monoclinic zirconia, La(Zr)–Ge(Zr) complex, charge 0, spin 1/2, about C1 symmetry, nucleus: Zr with 7 O at 2.06 to 2.21 Å, 2.18 Å from the atom with the most spin
functional: HSE06
remark: a lower, rearranged state exists; the isotropic part is numerically unsure by about 3 MHz; the isotropic part lacks core polarization
zirconium-91 principal hyperfine coupling (smallest in magnitude): 5.79 MHz
⁹¹Zr principal hyperfine coupling constant of intermediate magnitude: 6.25 MHz
⁹¹Zr principal hyperfine coupling constant of largest magnitude: 7.08 MHz

SiF3* dissociation to SiF2* and F* on Mo/Si-terminated t-MoSi2(110)
functional: r²SCAN+rVV10//rev-vdW-DF2
remark: the same calculation in rev-vdW-DF2 missed its lab check
barrier height from the adsorbed reactant to the transition state: 0.80 eV

SiC (silicon carbide) (P6_3mc), Si substituting for C at the Si-core 30° basal Shockley partial dislocation, 4H polytype, Burgers vector 1/3⟨1-100⟩, line along ⟨11-20⟩, glide plane (0001), core structure: glide set, with its core atoms paired along the line, one defect per 12.3 Å of line
functional: dielectric-dependent r²SCAN hybrid on r²SCAN geometries
remark: the same calculation in r2SCAN missed its lab check in Si
defect–dislocation binding energy for q = 0, positive for attraction: 1.44 eV

interstitial H in the near-interface region of the HfO2/Ga-terminated GaAs(001) system, 2.5 Å into the GaAs from interface 2, the lower cation-terminated (001) face of GaAs against HfO2, bonded to 1 As at charge +1, bonded to 1 Ga at charge -1, Fermi level at the VBM of GaAs, against H2 molecules
functional: r2SCAN
remark: one site in one model; its depth differs with its charge; not checked against measurements
defect formation energy in charge state -1: 2.08 eV